DFT results

optB88-vdW//rev-vdW-DF2 gives the reaction Ir(EtCp)(cod)* → Ir(EtCp)* + cod* on Ir(211) precovered with 7.7 O per nm² (1.82 nm² cell, cod: 1,5-cyclooctadiene) (remark: the same calculation in rev-vdW-DF2 missed its lab check on clean surfaces' barriers; any barrier to entering the layer is left out) a TS energy vs. gas-phase reactant of -1.42 eV.